{"formula": "BiSbBr6", "sg": "C2, #5", "xc": "r2SCAN", "r2SCAN gap without the coupling [eV]": 2.58}
{"formula": "MgTiWO6", "sg": "P-31c, #163", "xc": "r2SCAN", "r2SCAN gap without the coupling [eV]": 3.34}
{"formula": "C7H14AgF3O3S4Si", "sg": "P21", "xc": "r2SCAN", "r2SCAN gap without the coupling [eV]": 3.69}
{"formula": "Zn4B6O12S", "sg": "I-43m, #217", "xc": "r2SCAN", "r2SCAN gap without the coupling [eV]": 5.37}
{"formula": "NH4YbCl3", "sg": "R3", "xc": "r2SCAN", "r2SCAN gap without the coupling [eV]": 0.55}
{"formula": "RbLiSe", "sg": "P4/nmm, #129", "xc": "r2SCAN", "r2SCAN gap without the coupling [eV]": 3.05}
{"formula": "K3P11", "sg": "Pbcn, #60", "xc": "r2SCAN", "r2SCAN gap without the coupling [eV]": 2.02}
{"formula": "spinel CaY2S4", "xc": "r2SCAN", "r2SCAN gap without the coupling [eV]": 2.91}
{"formula": "Sr2HfSnO6", "sg": "Fm-3m", "xc": "r2SCAN", "r2SCAN gap without the coupling [eV]": 4.86}
{"formula": "Na3B5O8S", "sg": "P2_1/c, #14", "xc": "r2SCAN", "r2SCAN gap without the coupling [eV]": 4.49}
{"formula": "MgSi16O32", "sg": "P2/m, #10", "xc": "r2SCAN", "r2SCAN gap without the coupling [eV]": 2.82}
{"formula": "Rb3NbTe2Se2", "sg": "Fmm2, #42", "xc": "r2SCAN", "r2SCAN gap without the coupling [eV]": 1.68}